Simulation summary

Crystal  Space group  System  Method  Remark  Result
monoclinic ScSbSe3  #11  -  rVV10  -  mh* (harmonic average over directions) 0.544 m_e; polycrystalline shear modulus in the Voigt-Reuss-Hill approximation 15.45 GPa; Young's modulus E in the Hill approximation 40.32 GPa; polycrystalline Poisson's ratio ν (Hill average) 0.305
C11H15CuCl2N2O2  P1  at 1 GPa  LDA  -  mh* (harmonic average over directions) 3.291 m_e
C22H24S2  P-1  -  r2SCAN+D3(BJ)  doubtful  mh* (harmonic average over directions) 3.382 m_e
monoclinic Au2Ga2S3Te  #5  -  LDA  doubtful  mh* (harmonic average over directions) 0.466 m_e
triclinic CH8N4O4S  #2  -  rVV10  doubtful: the cell isn't fully relaxed  mh* (harmonic average over directions) 6.055 m_e
RbMgCuTe2  I-4m2  +3% uniaxial strain along [110], other dimensions held  r²SCAN  doubtful  mh* (harmonic average over directions) 0.729 m_e
orthorhombic MgCdZnHgS4  #25  -  SCAN+rVV10  -  mh* (harmonic average over directions) 0.448 m_e
In2Al2STe3  P3m1  -1% biaxial strain in the (0001) plane  rev-vdW-DF2  -  mh* (harmonic average over directions) 0.211 m_e; E_strain 1.548 meV atom⁻¹; average in-plane normal stress (+ tensile, − compressive) -0.783 GPa